Computed values

transition-state theory on r2SCAN+rVV10 with PBEsol's prefactor predicts that Au adatom at a close-packed Nb(110) step (remark: this method missed its lab check on barriers; the program warned about an electronic state; the slab's magnetism may be an artefact; the prefactor is assumed, and may be tenfold off) has an exchange rate per path for step descent at 25 °C of 0.12 s⁻¹, an exchange rate per path for step descent at 100 °C of 47 s⁻¹, an exchange rate per path for step descent at 250 °C of 41000 s⁻¹ and an exchange rate per path for step descent at 400 °C of 1.7e+06 s⁻¹.